Simulation summary

WRu2Ni3Al4 (space group P4mm), +1% uniaxial strain along [110] by r²SCAN → average DOS within approximately ±0.2 eV of the Fermi level 0.594 states/eV per atom, σ (uniaxial, tension positive) 2.475 GPa